{"formula": "C24H18N10O10", "sg": "P-1", "xc": "r2SCAN + SOC", "valence spin splitting [meV]": 0.00, "valence spin splitting coefficient α [eV Å]": 0.00, "conduction spin splitting [meV]": 0.00, "conduction spin splitting coefficient α [eV Å]": 0.00}